Computed values

Crystal  Space group  Case  Method  Remark  γ_surf [J m-2]  lab value
(11-20) TiP-type hafnium monophosphide surface  -  5.4 Å film  PET-OMat-S (machine-learned potential)  -  1.68  -
(0001) hcp cobalt metal surface  -  18.1 Å film  PBE  -  2.12  Co (β (HCP), P63/mmc): mean surface energy 2.1 J/m²
(001) manganese monogermanide surface  P213  9.5 Å film  PBEsol  doubtful: it includes the strain energy of another functional's geometry  1.72  -
(101) Na4SSe surface  P4/mmm  11.5 Å film  LAK  doubtful: it includes the strain energy of another functional's geometry  0.30  -
yttrium scandium nitride Y2Sc3N5  I4/mmm  (110) surface, 9.3 Å film  MACE-MPA-0 (machine-learned potential)  -  1.08  -
Lu-Y compound LuY  R-3m  (10-10) surface, 4.0 Å film  MACE-MPA-0 (machine-learned potential)  -  0.97  -
Ba-Sr compound BaSr4  R-3m  (10-11) surface, 10.9 Å film  PBEsol  -  0.44  -
niobium antimonide Nb5Sb4  I4/m  (001) surface, 7.1 Å film  PBE  -  1.61  -